orthorhombic CdNiF₄ (cadmium nickel fluoride) [Cmmm, #65], (010)-oriented surface, thickness t = 10.4 Å
functional: HSE06
IP: 8.6 eV

SrGeTeO6 [P312], (11-20) surface, 7.6 Å film
functional: HSE06
IP: 7.9 eV

monoclinic ZrSn₃S₇Se [Pm, #6], 2D sheet, 2L
functional: rVV10
IP: 6.3 eV

Mg₂SeI₂, 2D sheet
functional: HSE12s
IP: 6.9 eV